DFT results

1. rhombohedral strontium hexafluorotitanate [R$\bar{3}$m, no. 166], -2.25% biaxial strain in the (0001) plane: LDA theoretical minimum direct energy gap 4.334 eV
2. Lu2Te3 [P21/m]: r2SCAN theoretical minimum direct energy gap 1.125 eV
3. trigonal CsKPH [P3m1, no. 156]: B1WC theoretical minimum direct energy gap 2.284 eV
4. orthorhombic ordered Sn$_{0.1}$Si$_{0.9}$ [Imm2, no. 44]: CAM-B3LYP theoretical minimum direct energy gap 3.700 eV